| compound | symmetry | system | functional | result |
|---|---|---|---|---|
| NaLa2TlTe4 | P2/m | - | mBJ | hole effective mass mh* harmonically averaged over directions 0.379 m₀ |
| tetragonal Al2CuNi | P4/mmm, tetragonal | +1% (001) biaxial strain | LAK | density of states N(E) averaged over approximately EF ± 0.2 eV 0.234 states/eV per atom; mean Fermi speed 9.157 10⁵ m/s |